First-principles data

Task: estimate the DFT (r2SCAN) result for tetragonal In₆Ni (space group P4/mmm, tetragonal).
Answer: average volume per atom 23.4 A^3/atom

Task: estimate the vdW-DF3-opt2 result for rhombohedral ordered Na₀.₅K₀.₅Cl (space group R3̄m, rhombohedral).
Answer: average volume per atom 25.8 A^3/atom

Task: estimate the DFT-LDA result for CsBe4P3 (space group P4/mmm) (at 8 GPa).
Answer: average volume per atom 14.4 A^3/atom

Q: What does PET-OMat-S (machine-learned potential) give for half-Heusler PdScSb?
A: The average volume per atom is 21.6 A^3/atom.